DFT results

At the PBE+D3(BJ) level, CdI2-type MgBr$_{2}$ shows a shear modulus (VRH average) of 11.52 GPa, a Hill-averaged Young's modulus of 28.96 GPa, a c$_{11}$ of 60.92 GPa, a c$_{12}$ of 16.37 GPa and a c$_{13}$ of 6.71 GPa.